Simulation summary

crystal  symmetry  method  remark  result
K₂Mg₂SbBi  P4mm  PBEsol  doubtful  εs 13.8
PdCaSb₂O₆  R3  MACE-MPA-0 (machine-learned potential)  -  wavenumber of the lowest-lying optical phonon at the Brillouin zone centre (negative if imaginary) 77.84 cm^-1
SnHf₃C  Pm3̄m  PET-OMat-S (machine-learned potential)  -  longitudinal acoustic velocity (polycrystalline average) 3.893 km s⁻¹; shear sound speed (polycrystalline) 1.695 km s⁻¹; Debye temperature from elastic constants 215.9 K
PdSr₃As₄  Immm  HSE06  -  heat of formation -1.04 eV atom⁻¹